Simulation summary

WCr5 [C2/m], (110)-oriented surface, 11.0 Å slab by DFT (PBEsol) → surface energy per unit area 3.74 J/m^2
Sc3BiTe2 [Immm], (001) surface, 6.2 Å film by optB86b-vdW (remark: doubtful: it includes the strain energy of another functional's geometry) → surface energy per unit area 0.89 J/m^2
Ta2Ru [I4/mmm], (001) surface, 9.7 Å film by r2SCAN meta-GGA → surface energy per unit area 3.86 J/m^2
Ti2IrSi2 [P4/mbm], (100) surface, 9.1 Å film by SevenNet-0 (machine-learned potential) → surface energy per unit area 1.82 J/m^2
CaNi2 [P63/mmc], (10-10) surface, 4.3 Å film by DFT (PBEsol) → surface energy per unit area 1.16 J/m^2
Ca2LaZn3 [P4/mmm], (110)-oriented surface, 10.2 Å slab by r2SCAN+SOC (remark: doubtful: it includes the strain energy of another functional's geometry) → surface energy per unit area 0.74 J/m^2
La4Sc [I4/mmm], (110)-oriented surface, 10.2 Å slab by MACE-MPA-0 (machine-learned potential) → surface energy per unit area 0.71 J/m^2
Ta3W4Mo [P4/mmm], (110)-oriented surface, 4.5 Å slab by HSE06 hybrid DFT (remark: doubtful: it includes the strain energy of another functional's geometry) → surface energy per unit area 3.35 J/m^2
Pt3Te2 [R32], (0001)-oriented surface, 10.6 Å slab by PET-MAD-S 1.6 (machine-learned potential) → surface energy per unit area 0.88 J/m^2
HfTa4Si3 [I4/mcm], (100)-oriented surface, 10.0 Å slab by HSE12s (remark: doubtful: it includes the strain energy of another functional's geometry) → surface energy per unit area 2.71 J/m^2
V3WRu2 [Cmmm], (010)-oriented surface, 12.7 Å slab by r2SCAN meta-GGA → surface energy per unit area 3.10 J/m^2
YFe2Ge2 [I4/mmm], (100) surface, 3.9 Å film by HSE06 hybrid DFT (remark: doubtful: it includes the strain energy of another functional's geometry) → surface energy per unit area 1.00 J/m^2
Ba2MgO3 [C2/c], (001) surface, 6.2 Å film by HSE06 hybrid DFT → surface energy per unit area 0.72 J/m^2
ordered Cd0.5Zn0.5S0.5Se0.5 [Pmn2_1], (110)-oriented surface, 14.0 Å slab by PET-OMAD-S (machine-learned potential) → surface energy per unit area 0.36 J/m^2
Au8InSn2 [C2/m], (001) surface, 6.4 Å film by DFT (PBEsol) → surface energy per unit area 0.72 J/m^2
ScPt2Zn [P6_3/mmc], (10-10)-oriented surface, 11.1 Å slab by PET-OMAD-S (machine-learned potential) → surface energy per unit area 1.99 J/m^2